First-principles data

At the DFT (PBEsol) level, the band of the antisymmetric Hf-Cl stretch of Cl bonded to Hf (one mode per cell) at the reacting site before the step O-HfCl3* + MeOH → O-HfCl2(OMe)* + HCl (earlier: HfCl4 binds at O-H and loses Cl as HCl) on α-cristobalite SiO2(101) with 4.9 single silanols per nm² (1.6 nm² cell) (remark: such values missed their lab check in r2SCAN+rVV10; less sure, as it couples to atoms that were held) shows a harmonic wavenumber of 348 cm-1.